According to r2SCAN-D4//ωB97X-D3(BJ), gaseous IrF5⁻ (doublet, anion of: iridium pentafluoride) has a quartet–doublet electronic energy gap (E_Q − E_D) of 0.09 eV.